Simulation summary

crystal	case	functional	remark	result
a-GaZnO (Ga:Zn = 5:1)	O atom (bonded to 2 Ga and 1 Zn; 2.76 Å from the defect) at an O vacancy holding one H (charge +1; as H on metal; the missing O was bonded to 2 Ga and 1 Zn; nearest metals Ga at 1.7 Å, Zn at 2.0 Å, Ga at 2.5 Å, Ga at 2.8 Å and Ga at 3.2 Å)	r²SCAN	such values missed their lab check; a learned potential made the glass	quadrupole coupling C_Q of ¹⁷O 6.79 MHz; field-gradient asymmetry η 0.37
amorphous Ga2O3 (a-Ga2O3)	O atom (bonded to 3 Ga; 2.89 Å from the defect) at an O vacancy holding two H (charge 0; as two H on metals; the missing O was bonded to 3 Ga; nearest metals Ga at 1.6 Å, Ga at 2.0 Å, Ga at 2.1 Å, Ga at 3.0 Å and Ga at 3.6 Å)	r²SCAN	such values missed their lab check; a learned potential made the glass	quadrupole coupling C_Q of ¹⁷O 4.76 MHz; field-gradient asymmetry η 0.61
a-InGaO (In:Ga = 1:2)	O atom (bonded to 1 In and 2 Ga; 3.06 Å from the defect) at interstitial H (charge +1; as a hydroxyl; nearest metals Ga at 2.2 Å, Ga at 2.4 Å, Ga at 2.7 Å, Ga at 2.7 Å and Ga at 2.8 Å)	LAK on r2SCAN geometries	such values missed their lab check; a learned potential made the glass; includes a lasting rearrangement of the glass	quadrupole coupling C_Q of ¹⁷O 4.77 MHz
a-GaZnO (Ga:Zn = 2:1)	O atom (bonded to 2 Ga and 1 Zn; 3.23 Å from the defect) at an O vacancy with one H 2.2 Å away (charge -1; as H on metal; the missing O was bonded to 2 Ga and 1 Zn; the metals nearest to the vacant site are Ga at 1.2 Å, Zn at 1.9 Å, Ga at 2.4 Å, Ga at 2.7 Å and Zn at 3.1 Å)	r²SCAN	such values missed their lab check; a learned potential made the glass; metals trap two of the electrons	quadrupole coupling C_Q of ¹⁷O 4.95 MHz; field-gradient asymmetry η 0.81
amorphous In-Ga-Zn oxide (In:Ga:Zn = 1:3:2)	O atom (bonded to 1 In, 1 Ga and 1 Zn; 3.26 Å from the defect) at interstitial H (charge +1; as a hydroxyl; nearest metals Ga at 2.3 Å, Zn at 2.4 Å, Zn at 2.5 Å, Zn at 2.7 Å and Ga at 2.9 Å)	r²SCAN	such values missed their lab check; a learned potential made the glass; includes a lasting rearrangement of the glass	quadrupole coupling C_Q of ¹⁷O 6.40 MHz; field-gradient asymmetry η 0.45
a-InZnO (In:Zn = 2:1)	O atom (bonded to 3 In and 1 Zn; 3.99 Å from the defect) at interstitial H (charge -1; as H on metal; nearest metals In at 1.9 Å, In at 2.0 Å, In at 2.2 Å, In at 3.0 Å and Zn at 3.3 Å)	HSE06 on r2SCAN geometries	such values missed their lab check; a learned potential made the glass; usually not the lowest form at this charge; includes a lasting rearrangement of the glass	quadrupole coupling C_Q of ¹⁷O -3.59 MHz
amorphous In-Zn oxide (In:Zn = 1:3)	O atom (bonded to 3 In and 1 Zn; to 3 In without the defect; 3.08 Å from the defect) at an O vacancy holding two H (charge +2; as one H on metal and a hydroxyl; the missing O was bonded to 3 In and 1 Zn; nearest metals Zn at 1.7 Å, In at 2.0 Å, In at 2.6 Å, In at 3.0 Å and In at 3.6 Å)	HSE06 on r2SCAN geometries	such values missed their lab check; a learned potential made the glass	quadrupole coupling C_Q of ¹⁷O 3.56 MHz
a-InZnO (In:Zn = 1:2)	O atom (bonded to 3 In and 1 Zn at 1.92 to 2.48 Å), defect-free, quenched sample 5	r²SCAN	such values missed their lab check; a learned potential made the glass	quadrupole coupling C_Q of ¹⁷O -1.96 MHz; field-gradient asymmetry η 0.55
a-GaZnO (Ga:Zn = 1:5)	O atom (bonded to 1 Ga and 3 Zn at 1.93 to 2.05 Å), defect-free, quenched sample 3	r²SCAN	such values missed their lab check; a learned potential made the glass	quadrupole coupling C_Q of ¹⁷O -2.32 MHz; field-gradient asymmetry η 0.87
amorphous oxide with a metal composition of In:Ga:Zn = 2:1:1	O atom (bonded to 2 Ga and 2 Zn; 3.63 Å from the defect) at interstitial H (charge +1; as a hydroxyl; nearest metals Ga at 2.4 Å, Ga at 2.6 Å, Ga at 2.8 Å, In at 3.1 Å and Zn at 3.1 Å)	HSE06 on r2SCAN geometries	such values missed their lab check; a learned potential made the glass	quadrupole coupling C_Q of ¹⁷O -3.25 MHz
amorphous oxide with a metal composition of In:Ga:Zn = 2:1:2	O atom (bonded to 1 In and 2 Zn; 3.90 Å from the defect) at interstitial H (charge -1; as a hydroxyl; nearest metals Zn at 2.3 Å, Zn at 2.4 Å, In at 2.4 Å, Zn at 2.5 Å and Ga at 3.3 Å)	LAK on r2SCAN geometries	such values missed their lab check; a learned potential made the glass; it may ionize in a larger cell; metals trap two of the electrons, and in HSE06 such forms are almost never as stable as charge +1	quadrupole coupling C_Q of ¹⁷O 5.62 MHz
amorphous oxide with a metal composition of In:Ga:Zn = 1:2:1	O atom (bonded to 2 Ga and 1 Zn at 1.83 to 2.01 Å), defect-free, quenched sample 8	HSE06 on r2SCAN geometries	such values missed their lab check; a learned potential made the glass	quadrupole coupling C_Q of ¹⁷O 5.71 MHz
amorphous In-Ga-Zn oxide (In:Ga:Zn = 5:1:3)	O atom (bonded to 2 In and 2 Zn at 1.92 to 2.18 Å), defect-free, quenched sample 5	r²SCAN	such values missed their lab check; a learned potential made the glass	quadrupole coupling C_Q of ¹⁷O -1.07 MHz; field-gradient asymmetry η 0.74
amorphous Ga-Zn oxide (Ga:Zn = 1:2)	O atom (bonded to 2 Ga and 2 Zn at 1.89 to 2.27 Å), defect-free, quenched sample 3	r²SCAN	such values missed their lab check; a learned potential made the glass	quadrupole coupling C_Q of ¹⁷O -2.68 MHz; field-gradient asymmetry η 0.77
amorphous Ga-Zn oxide (Ga:Zn = 1:1)	O atom (bonded to 1 Ga and 3 Zn; 3.08 Å from the defect) at interstitial H (charge +1; as a hydroxyl; nearest metals Zn at 2.4 Å, Zn at 2.4 Å, Zn at 2.4 Å, Zn at 2.7 Å and Ga at 2.7 Å)	HSE06 on r2SCAN geometries	such values missed their lab check; a learned potential made the glass; the sign means little, as η is near 1	quadrupole coupling C_Q of ¹⁷O -2.98 MHz
amorphous oxide with a metal composition of In:Ga:Zn = 3:1:1	O atom (bonded to 2 In and 2 Ga; 1.59 Å from the defect) at an O vacancy (charge +2; the missing O was bonded to 2 In and 1 Ga; nearest metals Ga at 1.7 Å, In at 2.1 Å, In at 2.3 Å, In at 3.2 Å and Ga at 3.3 Å)	HSE06 on r2SCAN geometries	such values missed their lab check; a learned potential made the glass	quadrupole coupling C_Q of ¹⁷O -2.87 MHz
amorphous oxide with a metal composition of In:Ga:Zn = 3:2:1	O atom (bonded to 2 In and 1 Ga; 2.81 Å from the defect) at an O vacancy holding one H (charge -1; as H on metal; the missing O was bonded to 1 In and 2 Ga; nearest metals Ga at 1.8 Å, In at 2.4 Å, Ga at 2.8 Å, In at 3.4 Å and Ga at 3.5 Å)	HSE06 on r2SCAN geometries	such values missed their lab check; a learned potential made the glass; it may ionize in a larger cell; metals trap two of the electrons, and in HSE06 such forms are almost never as stable as charge +1	quadrupole coupling C_Q of ¹⁷O 4.71 MHz
amorphous In-Ga-Zn oxide (In:Ga:Zn = 1:1:4)	O atom (bonded to 1 In, 1 Ga and 1 Zn at 1.88 to 2.16 Å), defect-free, quenched sample 6	r²SCAN	such values missed their lab check; a learned potential made the glass	quadrupole coupling C_Q of ¹⁷O 2.83 MHz; field-gradient asymmetry η 0.72
amorphous oxide with a metal composition of In:Ga:Zn = 1:4:1	O atom (bonded to 3 Ga and 1 Zn at 1.91 to 2.17 Å), defect-free, quenched sample 7	HSE06 on r2SCAN geometries	such values missed their lab check; a learned potential made the glass	quadrupole coupling C_Q of ¹⁷O -1.57 MHz
amorphous In-Ga-Zn oxide (In:Ga:Zn = 2:3:1)	O atom (bonded to 2 Ga and 1 Zn; 1.90 Å from the defect) at interstitial H (charge +1; as a hydroxyl; nearest metals Zn at 2.5 Å, Ga at 2.6 Å, In at 2.6 Å, In at 2.7 Å and In at 2.7 Å)	LAK on r2SCAN geometries	such values missed their lab check; a learned potential made the glass	quadrupole coupling C_Q of ¹⁷O 5.59 MHz
amorphous In-Zn oxide (In:Zn = 1:1)	O atom (bonded to 3 In and 1 Zn; 2.58 Å from the defect) at an O vacancy (charge +2; the missing O was bonded to 2 In and 2 Zn; nearest metals Zn at 2.1 Å, In at 2.3 Å, Zn at 2.5 Å, In at 3.0 Å and In at 3.6 Å)	LAK on r2SCAN geometries	such values missed their lab check; a learned potential made the glass; includes a lasting rearrangement of the glass	quadrupole coupling C_Q of ¹⁷O 1.32 MHz
amorphous oxide with a metal composition of In:Ga:Zn = 4:2:3	O atom (bonded to 2 In and 2 Zn; 3.08 Å from the defect) at an O vacancy with one H 3.5 Å away (charge -1; as H on metal; the missing O was bonded to 3 In and 1 Zn; the metals nearest to the vacant site are In at 1.9 Å, In at 2.2 Å, In at 2.2 Å, In at 2.4 Å and Zn at 2.9 Å)	r²SCAN	such values missed their lab check; a learned potential made the glass; it may ionize in a larger cell; metals trap two of the electrons, and in HSE06 such forms are almost never as stable as charge +1	quadrupole coupling C_Q of ¹⁷O 3.07 MHz; field-gradient asymmetry η 0.54
amorphous InGaZnO4 (a-InGaZnO4)	O atom (bonded to 2 In and 2 Zn; 2.98 Å from the defect) at an O vacancy with one H 2.2 Å away (charge -1; as H on metal; the missing O was bonded to 1 In, 1 Ga and 1 Zn; the metals nearest to the vacant site are In at 1.6 Å, Ga at 1.7 Å, Zn at 2.5 Å, Zn at 2.7 Å and Ga at 3.7 Å)	r²SCAN	such values missed their lab check; a learned potential made the glass; metals trap two of the electrons, and in HSE06 such forms are almost never as stable as charge +1; the sign means little, as η is near 1	quadrupole coupling C_Q of ¹⁷O 1.04 MHz; field-gradient asymmetry η 0.92
amorphous In-Ga-Zn oxide (In:Ga:Zn = 1:3:6)	O atom (bonded to 4 Zn; 3.80 Å from the defect) at an O vacancy (charge 0; the missing O was bonded to 2 Ga and 1 Zn; nearest metals Ga at 1.5 Å, Ga at 1.6 Å, Zn at 2.4 Å, Ga at 3.3 Å and Zn at 3.5 Å)	LAK on r2SCAN geometries	such values missed their lab check; a learned potential made the glass	quadrupole coupling C_Q of ¹⁷O 1.65 MHz